DFT (r2SCAN) gives Ti at the Ir(111)/α-Al2O3(0001) coincidence interface with Al-terminated α-Al2O3 (substitution at the most compressed Ir site, coverage one solute per 0.77 nm², 3 and 1 surface cells matched, relative rotation 30°, Al2O3 strained -1.1% and -1.1%) (remark: not checked against measurements; an idealized interface, with no sites tried inside the Al2O3; the cell's two interfaces act on each other across the thin layer) an impurity segregation energy with respect to the substitutional position in bulk Ir (negative = attractive) of -0.57 eV. DFT (r2SCAN) gives Al at the Σ7 (321)[-111] symmetric tilt grain boundary in fcc Ir (substituting for Ir 2.5 Å from the boundary plane, one solute atom per 0.83 nm²) (remark: this method missed its lab check) an impurity segregation energy with respect to the substitutional position in bulk Ir (negative = attractive) of 0.08 eV. DFT (r2SCAN) gives W dopant at the coincident-lattice interphase boundary between Ir(111) and body-centred cubic Ta(110) (substitution at the Ir site under greatest compression, one solute per 0.77 nm², 6:5 surface-cell ratio, relative rotation 19.5°, Ta under 0.8% and -1.3% strain) (remark: not checked against measurements; an idealized interface, with no sites tried inside the Ta) an impurity segregation energy with respect to the substitutional position in bulk Ir (negative = attractive) of 0.16 eV. DFT (r2SCAN) predicts that Al at the Ir/TaN coincidence phase boundary, (111) plane of Ir against the N-terminated (0001) plane of WC-type TaN (area per solute 1.02 nm², supercell with 16:13 surface cells, rotation angle 13.9°, in-plane strains in TaN of 2.7% and 2.7%) (remark: not checked against measurements; an idealized interface, with no sites tried inside the TaN) has an impurity segregation energy from substitutional solution in bulk iridium, energetically most favourable site (negative if bound) of -0.89 eV.